Within rev-vdW-DF2//r²SCAN+rVV10, the etch step (*O)2SiF2 + H2O(g) → (*O)SiF2(OH) + *OH (H2O breaking the Si-O back bond; once the site has reacted with 2 HF) on bare α-quartz SiO2(0001), closed by siloxane bridges (1.44 nm² cell) (remark: r2SCAN+rVV10 missed its lab check on barriers) is found to have an activation energy from the adsorbed state of 0.95 eV, a relative energy of the transition state, with the separated reactants as zero of 0.69 eV and a reverse activation energy of 0.84 eV.